DFT results

* Cu8Ni4In3Sn (space group I4mm): HISS computed electronic band gap 0.0 eV